DFT results

In4Mg2SeS7 in Cm was studied in an optimally tuned hybrid (PBE-based, with a spin-orbit correction), where its calculated excess of the least direct gap over the band gap, by the optimally tuned hybrid equals 0.00 eV.

Within r2SCAN+rVV10, Mg2CuLiCs2Te4 in C222 is found to have a bulk modulus of 24 GPa.

Within DFT (r2SCAN), LiCr4N5 in C2/m is found to have a largest atomic moment of 2.24 μB, a magnetisation of 0.00 T, a size of the spin polarisation at Fermi level of 0.00 % and a lead of parallel spins over the best other order of -89 meV per magnetic atom.

Hf2MgLu5N8 in C2/m was studied in OFR2, where its energy of formation equals -1.89 eV per atom.

Within r2SCAN+rVV10, SrSc4Ru2Sn in Cmcm is found to have a density of 5.38 g/cm³, an energy above competing phases of -7 meV/atom, a cohesive energy of 5.07 eV/atom and a states at Fermi level of 0.29 per eV per atom.

Zr5Mg2NaN4 in P-3m1 was studied in DFT (r2SCAN), where its bulk modulus equals 88 GPa.

The (100) surface of BiAsO4 in P21/m was studied in r2SCAN+D4, where its ionization potential equals 6.43 eV.

Within hybrid DFT (HSE06), MgAgGe22O47 in Pm is found to have a calculated band gap of 1.35 eV.

Mo2In3Te4Se3 in P-6 was studied in hybrid DFT (HSE06), where its calculated least direct gap equals 1.41 eV and its calculated band gap with spin-orbit coupling equals 0.97 eV.

Ti2HfNaN4 in P3m1 was studied in DFT (r2SCAN), where its volume equals 11.2 Å³ per atom.

The (110) surface of WB2 in Pmmn was studied in DFT (r2SCAN), where its work function equals 4.69 eV.

Within r2SCAN+rVV10, Cd14SnTe16 in P-42m is found to have a volume of 34.9 Å³ per atom.

Zr2Al3Pb2C3 in P63/mmc (no spin) was studied in r2SCAN+rVV10, where its density equals 7.47 g/cm³, its cohesive energy equals 5.60 eV/atom and its states at Fermi level equals 0.264 per eV per atom.

Ba24LiSb6I29 in C2/m was studied in HSEsol, where its net moment equals 0.00 μB per atom.

Cu4V3 in Fmmm was studied in DFT (PBEsol), where its density equals 8.03 g/cm³, its energy above competing phases equals 18 meV/atom and its states at Fermi level equals 0.60 per eV per atom.

Within DFT (PBEsol), the (011) surface of Ta2NiOs2Rh in Pmma (no spin) is found to have a work function of 4.04 eV.

Within r2SCAN+U, Mo7CoK16O32 in Pm is found to have an energy of formation of -2.05 eV per atom.

InSbSe3 in P321 was studied in r2SCAN+rVV10, where its net moment equals 0.00 μB per atom.

Ga2SbS2 in P3 was studied in r2SCAN+D4, where its energy of formation equals -0.60 eV per atom.

the (11-24) AuBaGe surface in P63/mmc was studied in DFT (r2SCAN), where its work function equals 3.10 eV.

CuZn2O3 in Imm2 was studied in DFT (r2SCAN), where its density equals 5.99 g/cm³, its energy above competing phases equals 121 meV/atom and its cohesive energy equals 3.79 eV/atom.

TiHgTeO6 in P312 was studied in DFT (r2SCAN), where its density equals 6.84 g/cm³, its energy above competing phases equals 3 meV/atom and its cohesive energy equals 4.37 eV/atom.

Al3Ga3Au4Ag2O12 in Pc was studied in hybrid DFT (HSE06), where its net moment equals 0.00 μB per atom.

Within DFT (r2SCAN), Nb6Mg3O11 in P-3m1 is found to have a bulk modulus of 197 GPa.